Calculated properties

crystal, symmetry, case, theory, remark, maximum zone-center phonon frequency (no LO-TO splitting) [cm-1]
AgCuIn, I4mm, -, HSE06 hybrid DFT, without LO-TO splitting, 151
LaRh2Zn3, P6/mmm, -, DFT (PBEsol), without LO-TO splitting, 248
Sn2Pb3Si3, R3m, -, DFT-LDA, without LO-TO splitting, 534
CaCu2As2, P-3m1, -, PET-OMat-S (machine-learned potential), without LO-TO splitting, 206
SrCo2In2, I4/mmm, on the lattice of SrIr2In2, HSE06 hybrid DFT, doubtful; without LO-TO splitting, 293
Ag4Zn2InGa, Cmmm, [001] axis strained uniaxially by -0.75%, HSE06 hybrid DFT, without LO-TO splitting, 163
Pb5S2Se2Te, R3m, [0001] axis strained uniaxially by +1%, HSE06 hybrid DFT, without LO-TO splitting, 223
Au2S, Pn-3m, P = 1 GPa, DFT (PBEsol), without LO-TO splitting, 417
A15 Nb3Au, -, under biaxial strain of +1% in the (110) plane, DFT (PBEsol), without LO-TO splitting, 230
CsKH2S2, Pm, "(100) biaxial strain, ε_∥ = +2%, ε_⊥ = 0", r2SCAN meta-GGA, without LO-TO splitting, 2660
BaBeSbH, P3m1, -, r2SCAN+D4, without LO-TO splitting, 1515
SiGeCl4, Pmn2_1, -, HSE06+D3, without LO-TO splitting, 613